NiSr2TeO6 (No. 87), substitutional lanthanum on the strontium site (La(Sr)), sublattice concentration 1/10 | r2SCAN meta-GGA (remark: not the ground state) | a 5.567 angstrom | cell parameter along the c axis 8.050 angstrom | mean dopant-site bond length (CN = 8) 2.623 angstrom | ΔV_atom/V_atom 0.851 %